First-principles data

Within HSE, a Ca3NiAl3Si2(10-10) slab [P-62m, No. 189] (film 5.9 angstroms in thickness) (remark: doubtful: it includes the strain energy of another functional's geometry) is found to have a surface formation energy of 1.3 J m-2.

An Al atom occupying a Hg lattice site (AlHg) (next to 2 Se and 2 Te) in CdHgSeTe [P2, No. 3] (1 in every 6 substituted) was studied in r²SCAN, where its theoretical E_gap (HOMO-LUMO) equals 0.000 eV.